B1 lithium chloride by r²SCAN+rVV10 -> bulk modulus 37 GPa [observed: bulk modulus 29.8 GPa (rocksalt, 298 K, isothermal, from compiled compressibilities)]
Fe3VO7 (R3m) by r²SCAN+U -> largest atomic moment 3.85 μB, magnetisation 0.00 T, lead of parallel spins over the best other order -153.5 meV per magnetic atom
BiTiOsO6 (Pna21) by HSE06 hybrid DFT -> largest atomic moment 1.35 μB, magnetisation 0.00 T, lead of parallel spins over the best other order -46 meV per magnetic atom
β-gallium oxide (C2/m), ISPIN = 1 by r²SCAN+rVV10 -> density 5.98 g/cm³, cohesive energy 5.07 eV/atom [observed: Ga2O3 (C2/m): cohesive energy 4.94 eV per atom (heats of formation); Ga2O3 (β, C2/m): density 5.88 g/cm³ (X-ray density)]
ZrWMoO7 (P-1) by r2SCAN meta-GGA -> net magnetic moment 0.00 μB per atom
Y8CoPd7Sb8 (F-43m) by r²SCAN+rVV10 -> calculated band gap 0.00 eV
AgAuRu2Se5 (Pca21) by r²SCAN+rVV10 -> formation energy -0.34 eV per atom
YAlB4 (Cmmm) by r2SCAN meta-GGA -> net magnetic moment 0.00 μB per atom
FeCoAl3 (C2/m) by r2SCAN meta-GGA -> net magnetic moment 0.03 μB per atom
FeGeTe3 (Cc) by r²SCAN+rVV10 -> net magnetic moment 0.00 μB per atom
RuWO5 (P21/c) by r²SCAN+rVV10 -> volume 11.0 Å³ per atom
Ge2B2O7 (C2) by r2SCAN meta-GGA -> density 3.57 g/cm³, energy above competing phases 36 meV/atom, cohesive energy 5.75 eV/atom
Mn8Si (Cmcm) by r2SCAN meta-GGA -> density 6.58 g/cm³, energy above competing phases 46 meV/atom, cohesive energy 3.47 eV/atom, states at Fermi level 0.65 per eV per atom
Cu11O8(AsO4)2 (P-1) by r²SCANh -> volume 10.7 Å³ per atom
cyclododecasulfur (sulfur), (111) face by r²SCAN+rVV10 -> surface energy 0.14 J/m²
Cu5FeRh6O13 (P-6m2), transition: Néel by HSE06 fit to orders -> Curie-Weiss temperature by the fit to orders in HSE06 -1923 K
BeRh2SiS6 (P21/c), ISPIN = 1 by r²SCAN+rVV10 -> density 4.20 g/cm³, cohesive energy 4.58 eV/atom
Ga2TiO4Se (Ibam) by r²SCAN+U+rVV10 -> calculated band gap 0.00 eV
La2HfO5 (C2/c), start: r²SCAN by G0W0@r²SCAN -> least direct gap by G0W0 from r2SCAN 5.97 eV, excess of the least direct gap over the band gap by G0W0 from r2SCAN 0.24 eV
hexagonal molybdenum disilicide by r2SCAN meta-GGA -> density 6.33 g/cm³, energy above competing phases 30 meV/atom, cohesive energy 5.43 eV/atom [observed: density 6.29 g/cm³ (C40, hexagonal, X-ray)]
Sc3Co3Ga2Sn (P-62m) by r2SCAN meta-GGA (remark: the magnetic order is undecided) -> net magnetic moment 0.00 μB per atom
CrVO3 (R3c) by r²SCAN+U -> bulk modulus 229 GPa
Cu3O4 (I41/amd) by r²SCAN+U -> density 6.15 g/cm³
SnSb4Se4 (01-13) surface (P-3m1) by r²SCAN+rVV10 -> surface energy 0.46 J/m²